When Li3WO4(OH) (space group P1) is calculated with r²SCAN, the density is 5.03 g/cm³, the energy above competing phases is 9 meV/atom and the cohesive energy is 5.12 eV/atom. When PdNi2F6 (space group P42/mnm, no. 136) is calculated with HSE, the energy of formation is -2.11 eV per atom. When BaC (space group Amm2, no. 38) is calculated with r²SCAN+rVV10, the energy of formation is -0.04 eV per atom. When TeO2 (space group Pbcn) is calculated with derived from diffusion Monte Carlo on cohesion (with LDA's fixed nodes) and from the RPA on formation and cohesion (on r²SCAN's orbitals), the shortfall of the RPA's cohesive energy is 0.01 eV per atom. We ran HSE on V4Nb2O9 (space group Cc, no. 9) and found that its calculated least direct gap is 1.20 eV, its density is 5.45 g/cm³ and its energy above competing phases is 70 meV/atom. We ran r²SCAN on spinel Ni3S4 and found that its largest atomic moment is 0.47 μB, its magnetisation is 0.03 T and its size of the spin polarisation at Fermi level is 59 %. We ran r²SCAN+U on W2O5 (space group Cm, no. 8) and found that its volume is 20.1 Å³ per atom. We ran r²SCAN on elpasolite AlNaK2H6 and found that its energy of formation is -0.34 eV per atom. We ran r²SCAN on CuHfO3 (space group P21) and found that its density is 8.69 g/cm³ and its cohesive energy is 6.30 eV/atom. When epsilon-SnCu3 (space group Pmmn, no. 59) is calculated with r²SCAN, the energy of formation is 0.03 eV per atom. Experiment gives SnCu3 (Pmmn) a formation enthalpy of -32.8 kJ/mol, or -0.085 eV/atom (orthorhombic Cu3Ti type). We ran HSE on SiONH (space group P-62c, no. 190) and found that its calculated least direct gap is 6.01 eV. We ran the learned potential PET-MAD, at its own relaxed structure and not DFT's on La3GaO6 (space group C2/m) and found that its volume in a learned potential, at its own relaxed structure is 17.62 Å³ per atom, its formation energy in a learned potential, at its own relaxed structures is -3.212 eV per atom and its energy above rivals in a learned potential, at its own relaxed structures is 138 meV per atom.